{"formula": "α-alumina", "sg": "R-3c", "case": "Hg_{Al} center, charge +1, spin 1, about C3 symmetry, nucleus: Hg with 6 O at 2.06 to 2.17 Å, part of the defect and with the most spin", "xc": "PBEsol on HSE06 geometries", "remark": "the isotropic part lacks core polarization", "¹⁹⁹Hg isotropic hyperfine parameter a [MHz]": -593, "anisotropic ¹⁹⁹Hg hyperfine constant b (A∥ = a + 2b) [MHz]": -9.95}
{"formula": "β-silicon nitride", "sg": "P63/m", "case": "V_{N}-H_{i} associate, 3-fold Si-coordinated N site, mean distance 1.73 Å, total magnetic moment 0 μB for q = +2 and 1 μB for q = +1", "xc": "HISS", "remark": "one charge is never the lowest (negative U); this method missed its lab check", "(+1/+2) defect level above the top of the valence band [eV]": 2.89, "(+1/+2) defect level below the bottom of the conduction band [eV]": 3.74}
{"formula": "amorphous Ga-Zn-O with Ga:Zn = 2:1", "case": "O atom (bonded to 2 Ga and 1 Zn; 2.45 Å from the defect) at an O vacancy with one H 2.0 Å away (charge -1; as H on metal; the missing O was bonded to 2 Ga and 2 Zn; the metals nearest to the vacant site are Ga at 1.5 Å, Zn at 1.6 Å, Ga at 2.0 Å, Zn at 2.7 Å and Zn at 2.8 Å)", "xc": "DFT (r2SCAN)", "remark": "not checked against measurements; a learned potential made the glass; metals trap two of the electrons; without the cell's charged background, about 0.2 eV higher per unit of positive charge; with the core hole its sign may differ", "O 1s binding energy shift without final-state effects, relative to the O average in the defect-free film [eV]": -0.67, "defect-induced initial-state shift in the O 1s binding energy of the same atom [eV]": -0.31}
{"formula": "ceria (CeO2)", "case": "Sr_{Ce} center", "xc": "hybrid DFT (HSE06)", "remark": "r2SCAN misplaces the host's 4f levels; the host's gap may be too narrow", "(0/+2) defect level above the top of the valence band [eV]": 1.08, "(0/+2) defect level below the bottom of the conduction band [eV]": 2.55, "(−2/0) defect level above the top of the valence band [eV]": 1.29, "(−2/0) defect level below the bottom of the conduction band [eV]": 2.34}